Computed values

cubic intermetallic Mn2PtSn (F-43m) was studied in HSE06 (remark: not the ground state), where its N(E) within ~0.2 eV of E_F equals 0.629 states/eV per atom, its spin polarization near the Fermi level equals -70.87 % and its maximum local spin moment equals 4.489 μB.
trigonal lead silicide (PbSi3) (P3m1) (on the lattice of SnSi3) was studied in HSE06, where its N(E) within ~0.2 eV of E_F equals 0.081 states/eV per atom.
Within optB88-vdW, LaIr3Ge2 (P6/mmm) is found to have a N(E) within ~0.2 eV of E_F of 0.358 states/eV per atom.
Within optB88-vdW, 1T-NbTe2 (P-3m1) (at 0.5 GPa) is found to have a N(E) within ~0.2 eV of E_F of 0.714 states/eV per atom and a mean magnitude of the group velocity on the Fermi surface of 3.991 10⁵ m/s.
orthorhombic intermetallic VWAgPt (Pmmm) was studied in revTPSS, where its N(E) within ~0.2 eV of E_F equals 0.997 states/eV per atom and its mean magnitude of the group velocity on the Fermi surface equals 3.328 10⁵ m/s.
rhombohedral strontium copper germanide (Sr2Cu3Ge) (R-3m) was studied in rMS-RPBEl, where its N(E) within ~0.2 eV of E_F equals 0.448 states/eV per atom.
Within AM05, SrPdZn2In (Imm2) is found to have a N(E) within ~0.2 eV of E_F of 0.521 states/eV per atom.
orthorhombic strontium copper oxide (SrCuO2) (Cmcm) (+1.2% shear strain between [010] and [001]) was studied in SG4, where its N(E) within ~0.2 eV of E_F equals 0.173 states/eV per atom, its elastic strain energy equals 0.460 meV per atom and its τ equals 0.868 GPa.
Within r2SCAN, trigonal zinc tin selenide (ZnSnSe) (P3m1) is found to have a N(E) within ~0.2 eV of E_F of 0.332 states/eV per atom and a mean magnitude of the group velocity on the Fermi surface of 8.363 10⁵ m/s.
hexagonal scandium nitride (Sc2N) (P63mc) (+1.2% biaxial strain in the (11-20) plane) was studied in r2SCAN, where its N(E) within ~0.2 eV of E_F equals 0.725 states/eV per atom, its elastic strain energy equals 3.323 meV per atom and its mean in-plane stress (negative in compression) equals 2.655 GPa.
Within revTPSS, monoclinic Nb2Ti2CN3 (P2/m) (on the lattice of Nb2Mo2CN3) is found to have a N(E) within ~0.2 eV of E_F of 0.486 states/eV per atom.
Within r2SCAN, tetragonal intermetallic VZn3Cu2 (P4/mmm) is found to have a N(E) within ~0.2 eV of E_F of 0.421 states/eV per atom, a direction-averaged ω_p of 6.017 eV, a Drude plasma frequency for light polarized in the basal plane of 6.516 eV, a c-axis unscreened plasma energy of 4.869 eV, an orientationally averaged ρλ figure of merit of 9.290 10⁻¹⁶ Ω m² and a ρλ perpendicular to the c-axis of 8.185 10⁻¹⁶ Ω m².